Calculated properties

crystal; space group; theory; remark; K/μ; longitudinal wave velocity [km s⁻¹]; sound velocity v_T (shear mode) [km s⁻¹]; Debye sound velocity v_D [km s⁻¹]; Θ_D [K]; lower limit of lattice thermal conductivity [W/m-K]
TmPdZn; Pnma; r2SCAN; metallic, and in good metals electrons carry most of the heat; 3.81; 3.72; 1.64; 1.85; 208; 0.55
KNaPtP2; Cmcm; r2SCAN; -; 2.03; 3.42; 1.87; 2.08; 218; 0.49
SrCaMgSbP; No. 36; r2SCAN+rVV10; -; 1.67; 4.75; 2.74; 3.04; 297; 0.61
C9H14O3; No. 2; r2SCAN+rVV10; -; 2.45; 3.97; 2.04; 2.29; 333; 1.1
Sc4NiGa12; No. 229; r2SCAN; metallic, and in good metals electrons carry most of the heat; 1.65; 5.16; 2.99; 3.32; 388; 0.96
Sc2AgGe2; No. 127; r2SCAN; metallic, and in good metals electrons carry most of the heat; 1.66; 5.36; 3.09; 3.44; 385; 0.91
La4Ag3O4S4; I-42m; r2SCAN; metallic, and in good metals electrons carry most of the heat; 1.97; 4.48; 2.46; 2.75; 304; 0.72
CaRu2GaC; No. 63; r2SCAN; metallic, and in good metals electrons carry most of the heat; 2.91; 5.59; 2.71; 3.05; 362; 0.97